Formula; Symmetry; System; Functional; Remark; Total magnetic moment per atom [μ_B/atom]; lab value
V3HfO8; #115; -; AM05; -; 0.25; -
VTiO4; #31; -; PBE; -; 0.17; -
pyrophanite (MnTiO3); R-3; -3% biaxial strain in the (0001) plane; AM05; -; 0.00; -
Cr2PtSe2Te4; P3m1; -; revPBE; -; 0.58; -
Heusler FeNi2Si; -; -; PBE; -; 0.77; -
PbFe2TiO6; R3; on the lattice of PbFe2SnO6; PW91; -; 0.00; -
MnCuSb; #119; -3% [100] uniaxial strain; PBEsol; -; 0.00; -
Fe; I4/mmm; -1% biaxial strain in the (001) plane; r²SCAN; -; 0.00; Fe (bct, I4/mmm): saturation moment per atom 2.2 μB (40 K, 0.8 nm film on MgO(001), Au capped, polarised neutron reflection)
hcp Ni; P63/mmc; -; LDA; -; 0.62; Ni (fcc, Fm-3m): saturation moment per atom 0.6 μB
tetragonal perovskite VPbO3; -; ferromagnetic configuration; SCAN; -; 0.20; -
Mn2CaPAs; #156; -; PBEsol; -; 0.01; -
CoFeC2O6; #148; -0.8% biaxial strain parallel to (0001); PBE+U; -; 0.70; -
MnZrSr2O6; #123; -; AM05; not the ground state; 0.30; -
FePO4; Cmcm; -; revTPSS; -; 0.83; -
TaTi2KO6; #99; -; PBE; not the ground state; 0.14; -
FeCrO3; #161; +2% biaxial strain parallel to (0001); PBE; -; 0.00; -
Sn6Mn6Mg; #191; -; r²SCAN; -; 1.26; -
K3YV2O8; P-3m1; -; r²SCAN; -; 0.00; -
NiNa2O6; #148; in the Na2PdO6 lattice; PBEsol; -; 0.17; -
NiPdCo; #156; -3% biaxial strain parallel to (11-20); r²SCAN; -; 0.99; -
BeCuCl4; #115; -; r²SCAN; -; 0.17; -
V2Ca4O9; #176; -; PBE+U; -; 0.00; -
Sn2VTaS6TeSe; #156; +2.4% biaxial strain parallel to (0001); HSEsol; -; 0.13; -
VNiK2F7; #74; -; r²SCAN; -; 0.36; -